First-principles data

Within r2SCAN, ordered In$_{0.125}$Ga$_{0.875}$N (Cm) is found to have a static k value of 10.4.
Within r2SCAN, TmWO4Br (P-1) is found to have a static k value of 9.3.
F6RuSr (P-1, triclinic) was studied in r²SCAN and HSE06, where its static k value equals 10.1.
Within r²SCAN+rVV10 and HSE06, CsFe$_{2}$S$_{3}$ (Cmcm) is found to have a static k value of 7.6.
NaMnSb (P4/nmm) was studied in r²SCAN and HSE06, where its static k value equals 12.4.
Within r2SCAN, calcium zirconium borate (R$\bar{3}$) is found to have a static k value of 11.5.
CuMg(SeO$_{4}$)$_{2}$ (P2$_{1}$/c) was studied in r²SCAN and HSE06, where its static k value equals 6.6.
BaGa$_{2}$SiSe$_{6}$ (P1) was studied in r²SCAN and r²SCAN+rVV10, where its static k value equals 12.8.
Within r²SCAN and PBEsol+U, BiMnS$_{2}$Br (C2/m) is found to have a static k value of 30.2.
Within r2SCAN, LiSr$_{4}$Si$_{4}$N$_{8}$F (P4nc) is found to have a static k value of 12.0.
ZnBeS2 (Cm) was studied in r2SCAN, where its static k value equals 8.0.
MoSiP$_{3}$O$_{11}$ (R$\bar{3}$c) was studied in r²SCAN+U and HSE06, where its static k value equals 4.9.
monoclinic lithium carbonate was studied in r2SCAN, where its static k value equals 5.2. When it is measured, the static permittivity is 4.9 (monoclinic, at 166 kHz).
Ca$_{4}$MgNi$_{3}$Si$_{8}$O$_{24}$ (C2) was studied in r²SCAN+U and HSE06, where its static k value equals 8.2.
Li$_{3}$Ba$_{2}$NbN$_{4}$ (C2/c) was studied in r2SCAN, where its static k value equals 18.2.
YbAgO$_{2}$ (R$\bar{3}$m) was studied in r²SCAN and HSE06, where its static k value equals 8.9.